Computed values

According to DFT (r2SCAN), Hf₂Zr₅TlC₆Bi [P3m1] has a formation energy from the elements of -0.87 eV/atom. At the r2SCAN+U level, NiAl2SiO6 [R3] shows a formation energy from the elements of -2.81 eV/atom. At the r2SCAN+rVV10 level, MgCdHfTe₄ [I4̄] shows a formation energy from the elements of -0.67 eV/atom. According to DFT (r2SCAN), Cd₃In₃As₂PSe₃ [Cm] has a formation energy from the elements of -0.56 eV/atom.